Computed values

Task: estimate the DFT-PBEsol result for Sc2Pt8GaSb (R3m).
Answer: mean density of states in a window of roughly ±0.4 eV centred on EF 0.460 states/eV per atom

Task: estimate the DFT-r2SCAN result for tetragonal NbV4Si3 (I4/mcm, tetragonal).
Answer: mean density of states in a window of roughly ±0.4 eV centred on EF 0.694 states/eV per atom